Calculations on the CsHgSb(100) surface (Pbca, No. 61) with r2SCAN yield an E_surf of 0.29 J/m2.
Calculations on the (01-12) surface of Si19As4 (P3m1) with r2SCAN yield an E_surf of 1.26 J/m2.
With r2SCAN, we obtain for the (011) surface of Cs2Au3 (Immm) an E_surf of 0.23 J/m2.
Calculations on the (01-12) surface of Ni2Cr2Ge2O9 (P-3c1) with r2SCAN+U yield an E_surf of 1.47 J/m2.
With r2SCAN+rVV10, we obtain for the SiF4(001) surface (I4/mmm, No. 139) an E_surf of 0.16 J/m2.
Calculations on the PtSiS(201) surface (P2_13, No. 198) with r2SCAN+D4 (remark: may be polar) yield an E_surf of 1.71 J/m2.
With r2SCAN, we obtain for the defect chalcopyrite ZnAl2Te4(102) surface an E_surf of 0.45 J/m2.
Calculations on the CTe2(101) surface (Cmce, No. 64) with r2SCAN+rVV10 yield an E_surf of 0.16 J/m2.
With r2SCAN+rVV10, we obtain for the Ga3OCl5(1-11) surface (P-1, No. 2) an E_surf of 0.15 J/m2.
With r2SCAN, we obtain for the ScInTeSe(10-14) surface (R3m, No. 160) an E_surf of 0.26 J/m2.
Calculations on the (103) surface of Sc3Ru4Sn (P4/mmm) with r2SCAN yield an E_surf of 1.98 J/m2.
Calculations on the spinel Li2MoO4(110) surface with PBEsol yield an E_surf of 0.46 J/m2.
Calculations on the chalcopyrite ZnGeSb2(111) surface (I-42d, No. 122) with r2SCAN+rVV10 (remark: may be polar) yield an E_surf of 0.76 J/m2.
Calculations on the PtSiS3(201) surface (C2/m, No. 12) with r2SCAN+rVV10 yield an E_surf of 0.19 J/m2.
With r2SCAN, we obtain for the Pb2GeTa4O13(211) surface (P2_1, No. 4) an E_surf of 1.02 J/m2.
With r2SCAN, we obtain for the (101) surface of Cs4Al2O4(O2) (P2/m) an E_surf of 0.57 J/m2.